With VASP (PBEsol with hybrid band edges), we obtain for sodium-doped SnSe with a dopant concentration of 10^18.92 cm⁻³, grown at 450 °C and anion share 1 a log10 of the holes per cm³ of 19.05, a log10 of the compensating charge per cm³ of 13.55, a log10 of the solubility per cm³ of 19.93 and a supersaturation of -0.292 eV.

With our DFT code (r2SCAN), we obtain for 20% GaSb-alloyed GaAs:Be (N_Be = 10^18.16 cm⁻³, T_growth = 400 °C, anion share = 0.55) a log10 of the holes per cm³ of 18.16, an acceptor level of 0.0181 eV and a supersaturation of -0.601 eV.

Calculations on ZnSe doped to 10^18 cm⁻³ with nitrogen, grown at 800 °C in 10^0 bar of hydrogen with the anion chemical potential a fraction 0 of the way from the anion-poor to the anion-rich limit, and subsequently annealed at 600 °C with VASP (PBEsol) yield a log10 of the holes per cm³ of 17.76, an acceptor level of 0.0820 eV and a supersaturation of -0.280 eV.

Calculations on beryllium-doped BP with a dopant concentration of 10^17.4 cm⁻³, grown at 1100 °C and anion share 0 with VASP (PBEsol) yield a log10 of the holes per cm³ of 17.31, an acceptor level of 0.0710 eV, a log10 of the solubility per cm³ of 19.59 and a supersaturation of -0.747 eV.